Computed values

DFT-HSE06 gives an O_i center in AlSb (F-43m) (net charge -2 e) a distance from O to Sb (the 4th to 6th nearest Sb) of 3.38 Å and a stretching force constant between O and Sb (the 4th to 6th nearest Sb) of 1.0 eV/Å².